First-principles data

## hydroxylated (101) face of α-cristobalite SiO2 with 4.9 OH nm⁻² present as single silanols, band of the antisymmetric deformation of CH3 bonded to N (8 modes per cell) at the reacting site after the step O-SiMe3* + ZrCp(NMe2)3 → O-Zr(C5H5)(NMe2)2* + SiMe3(NMe2) (earlier: SiMe3(NMe2) binds at O-H and loses NMe2 as HNMe2), supercell cross-section 1.6 nm²
rev-vdW-DF2 results
remark: such values missed their lab check in r2SCAN+rVV10; the product may have lower forms
harmonic wavenumber (intensity-weighted mean): 1440 cm-1